Simulation summary

BaCa<sub>2</sub>Sn<sub>4</sub> [Immm, orthorhombic] by r2SCAN meta-GGA => bulk modulus 37 GPa
Y<sub>6</sub>TaO<sub>12</sub> [R-3, rhombohedral] by MACE-MPA-0 (machine-learned potential) => bulk modulus 143 GPa